First-principles data

- Ca2RhPd [P4/mmm]: r²SCAN average Ca Bader charge 1.29 e, average Rh Bader charge -1.37 e, average Pd Bader charge -1.22 e
- rhombohedral La₈P₃SeS₄ [R-3m]: r2SCAN+rVV10 barycentre of the filled part of the Se 4p band referenced to the Fermi energy -4.23 eV, number of electrons in occupied 3p states per S atom 4.6, barycentre of the filled part of the S 3p band referenced to the Fermi energy -4.47 eV
- tetragonal MnNi₂Pd [P4/mmm]: r²SCAN reflectance (λ = 450 nm) 59 %, reflectance (λ = 550 nm) 60 %, reflectance (λ = 633 nm) 55 %, reflectance (λ = 650 nm) 53 %
- SrIn2Sn3 [C2/c]: r²SCAN mass density 6.55 g/cm3